Y₃SbBi₂ in P3̄m1, trigonal by r²SCAN -> ΔEf -1.23 eV/atom
ordered GeS₀.₄Se₀.₄Te₀.₂ in R3m, rhombohedral by r²SCAN -> ΔEf -0.13 eV/atom
GaYOSe₂ in P4/nmm, tetragonal by HSE06 -> ΔEf -1.90 eV/atom
Ge₃Pb₃C₂ in Cm, monoclinic by GGA-PBEsol -> ΔEf 0.71 eV/atom